1. LiCu$_2$Sn (P6$_3$/mmc), (21-30) facet: DFT (PBEsol) γ$_{surf}$ 1.04 J/m²